compound	space group	case	theory	remark	result	experiment
Y$_3$Ta$_2$N$_5$O$_2$	#139	on the lattice of La3Ta2N5O2	PBEsol	-	calculated E$_g$ (direct) 0.527 eV	-
IrSe$_2$	#166	-	HSE06+D3(BJ)	-	calculated band-gap energy 0.00 eV	IrSe2 (orthorhombic, Pnma): optical gap 1.0 eV (polycrystal, p-type, approximate value)
CsCaBi	#129	at 3 GPa	GLLB-SC	-	calculated band-gap energy 3.24 eV	-
Na$_2$MoOCl$_5$	#107	-	HLE17	-	calculated band-gap energy 1.92 eV	-
InGa4AlAs6	Pmm2	-	PET-MAD-S 1.6 (machine-learned potential)	-	mean atomic volume 23.7 Å^3/atom	-
ordered TiW$_{0.5}$Mo$_{0.5}$S$_4$	#25	-	r2SCAN+rVV10	-	reflectivity at 589 nm 32.38 %; 589 nm refractive index 3.497; 193 nm refractive index 1.604; k at 193 nm 2.155	-
Sr2FeZnO6	Fm-3m	at 9 GPa	r2SCAN	-	near-Fermi-level density of states (DOS, window half-width ≈ 0.2 eV) 0.422 states/eV per atom; DOS spin polarization near E$_F$ -84.79 %; largest local spin magnetic moment μ$_{spin}$ 2.455 μB	-
Sr$_2$RuPt$_3$Si$_4$	#115	-	PET-OMat-S (machine-learned potential)	-	mean atomic volume 18.3 Å^3/atom	-
CsK$_2$MnO$_4$	#121	-	HSE06	-	heat of formation -1.58 eV atom⁻¹	-
CsNaTlBi	#160	-	r2SCAN	-	hole effective mass m$_h$* harmonically averaged over directions 0.396 m_e	-
ScRhH$_6$	#166	on the lattice of YRhH6	HSE06	-	calculated band-gap energy 1.08 eV	-
Pb$_2$Cd$_2$SnS$_5$	#107	-1% biaxial strain in the (110) plane	r2SCAN	-	total energy per atom referenced to zero strain 2.113 meV atom⁻¹; average in-plane normal stress (+ tensile, − compressive) -1.294 GPa	-
FeMoS4Cl	P4/nmm	-	HSE06	-	largest local spin magnetic moment μ$_{spin}$ 3.189 μB	-
Ag$_2$BiGaSe$_4$	#12	-	r2SCAN	-	calculated band-gap energy 0.00 eV	-
Mg2Au2Ga	Fdd2	-	PET-MAD-S 1.6 (machine-learned potential)	without LO-TO splitting	ω$_{max}$(Γ) 228 1/cm	-
NbTe3	P21/m	-	rev-vdW-DF2	-	heat of formation -0.31 eV atom⁻¹	-
O	P41212	-	optB86b-vdW	-	largest local spin magnetic moment μ$_{spin}$ 0.814 μB; relative energy E$_{rel}$ (reference: C2/m structure) 4.80 meV atom⁻¹	-
ordered Cd$_{0.5}$Hg$_{0.25}$Zn$_{0.25}$S	#8	-	Stillinger-Weber (force field)	-	arithmetic mean of the Voigt and Reuss shear moduli 32.45 GPa; isotropic Young's modulus in the Voigt–Reuss–Hill (VRH) scheme 83.63 GPa; highest Γ-point phonon frequency of the simulation cell 424.5 1/cm; relative energy vs. the Pm ordering with 62% heteroatomic pairs -2.702 meV atom⁻¹; Voigt-Reuss-Hill Poisson ratio ν$_{VRH}$ 0.288; longitudinal sound speed in the polycrystalline material 4.476 km/s	-
ZnAsP	#156	-	LDA	-	min. optical phonon freq. at Γ (imag. as negative) 122.8 1/cm	-
PbIBr$_2$	#12	-	TASK	-	hole effective mass m$_h$* harmonically averaged over directions 3.740 m_e	-
Na$_2$YBiO$_4$	#10	-	OFR2	-	calculated E$_g$ (direct) 2.433 eV	-
Ga5P2AsSb2	I-4m2	-3% biaxial strain in the (001) plane	r2SCAN	-	a-axis lattice constant 3.956 angstrom; lattice parameter c 29.55 angstrom; theoretical density 5.235 g/cm3; mean NN distance 2.446 angstrom; shortest Sb–neighbor distance in the first coordination shell 2.569 angstrom; distance from Sb to its farthest first-shell neighbor 2.578 angstrom	-
Mn	#194	at 5 GPa	r2SCAN	-	calculated band-gap energy 0.00 eV	Mn (phase not stated) at ambient pressure: band gap 0 eV (a metal, no gap)
C$_{19}$H$_{14}$F$_6$N$_2$	#2	at 0.5 GPa	optB88-vdW	doubtful	hole effective mass m$_h$* harmonically averaged over directions 4.860 m_e	-